DFT results

MACE-MPA-0 (machine-learned potential) run on Hf3Ti2N5 (space group R-3m), -1% uniaxial strain along [11-20] finished: energy relative to the unstrained structure = 1.169 meV atom⁻¹, uniaxial normal stress (compression negative) = -3.451 GPa
mBJ run on trigonal indium scandium oxide InScO3 (space group No. 156) finished: effective mass of electrons = 0.52 m0